Computed values

DFT-HSE06 gives a neutral As vacancy (site 1 of 2) in Sc6SbAs3S2 (space group P-1) (36-atom cell, from the pure elements) (remark: doubtful: it includes the strain energy of another functional's geometry) a ΔE_f of 3.79 eV.